Computed values

r²SCAN+rVV10//rev-vdW-DF2 run on adsorbed CHCCHCC on Ir(100) (remark: the same calculation in rev-vdW-DF2 missed its lab check) finished: formation energy ΔEf with respect to gaseous CH4 and H2 = 5.46 eV
r²SCAN run on near-interfacial C-site Si in the SiO2/4H-SiC(11-20) system, 6.8 Å into the 4H-SiC from interface 1, at a site bonded to 4 Si, Fermi level at the VBM of 4H-SiC, against Si and graphite (remark: one site in one model; not checked against measurements) finished: formation energy for a defect charge of +1 = 4.21 eV, formation energy for a defect charge of 0 = 4.24 eV
optB88-vdW//rev-vdW-DF2 run on Rh(hfac)(CO) adsorbed on Rh(100), hfac: hexafluoroacetylacetonate (remark: the same calculation in rev-vdW-DF2 missed its lab check) finished: ΔEf (vs. Rh(s), CH4(g), H2O(g), HF(g), H2(g)) = 8.69 eV
optB88-vdW//rev-vdW-DF2 run on AlH3Cl adsorbed on the Al/Ru termination of RuAl(110) (remark: the same calculation in rev-vdW-DF2 missed its lab check) finished: formation energy referenced to solid Al and gas-phase HCl and H2 = -3.59 eV
RPBE//rev-vdW-DF2 run on SiH3SiHSiH3/CoSi(100) adsorption system (Co/Si-terminated, 3.4 CH2CHCH2/nm² preadsorbed), cell cross-section 1.17 nm^2 (remark: the same calculation in rev-vdW-DF2 missed its lab check on clean surfaces; the layer rearranges into a higher form than its reference, and a lower one may exist) finished: formation energy ΔEf with respect to gaseous SiH4 and H2 = 0.79 eV, change in adsorption energy relative to the clean surface (positive = weaker binding) = 2.95 eV
RPBE//rev-vdW-DF2 run on Al(iPr-amd) adsorbed on Al/Cu-terminated θ-CuAl2(101), iPr-amd: N,N'-diisopropylacetamidinate (remark: the same calculation in rev-vdW-DF2 missed its lab check) finished: E_form using solid Al and CH4, NH3 and H2 gases as references = 7.60 eV
optB88-vdW//rev-vdW-DF2 run on CHOH adsorbed on Al/Cu-terminated η2-CuAl(001) (axes b < c < a) (remark: the same calculation in rev-vdW-DF2 missed its lab check) finished: E_f [CH4(g)/H2O(g)/H2(g) reference] = 1.22 eV
HISS run on interstitial H near the interface of SiO2 on relaxed Si0.75Ge0.25(001), 5.8 Å into the amorphous SiO2 from interface 2, bonded to 1 O at charge +1, bonded to 1 Si at charge -1, Fermi level at the VBM of Si0.75Ge0.25, against H2 molecules (remark: one site in one model; its depth differs with its charge; not checked against measurements) finished: formation energy for a defect charge of +1 = 1.08 eV, formation energy for a defect charge of -1 = 2.53 eV
r²SCAN+rVV10//rev-vdW-DF2 run on N atom adsorbed on Mo(110) at a N(CH3)2 precoverage of 4.5 nm⁻², cell cross-section 1.12 nm^2 (remark: the same calculation in rev-vdW-DF2 missed its lab check on clean surfaces) finished: formation energy ΔEf with respect to gaseous NH3 and H2 = -0.96 eV, change in adsorption energy relative to the clean surface (positive = weaker binding) = -0.01 eV
r²SCAN run on gallium substituting for silicon near the interface of amorphous SiO2 on amorphous InGaZnO4, 1.9 Å into the amorphous SiO2 from interface 1, at a site bonded to 4 O, Fermi level at the VBM of amorphous InGaZnO4, against α-Ga and Si (remark: one site in one model; not checked against measurements) finished: formation energy for a defect charge of 0 = 5.49 eV, formation energy for a defect charge of -1 = 6.17 eV
optB88-vdW//rev-vdW-DF2 run on HCOO adsorbed on Ru(10-15) precovered with 1.8 acac per nm², 1.69 nm² cell, acac: acetylacetonate (remark: the same calculation in rev-vdW-DF2 missed its lab check on clean surfaces) finished: E_f [H2O(g)/CH4(g)/H2(g) reference] = -0.20 eV
HSE run on interstitial O atom in the vicinity of the a-HfO2/a-Al2O3 interface, z = 5.1 Å into a-Al2O3 (z = 0 at interface 2), nearest bonded atoms 2 O at q = +2 and 3 Al at q = -2, εF = ε_VBM of a-HfO2, μ set by molecular O2 (remark: one site in one model; includes a wider rearrangement of the stack; the defect moves or rebonds away from this site; not converged with the cell's size; not checked against measurements) finished: formation energy for a defect charge of -2 = 3.66 eV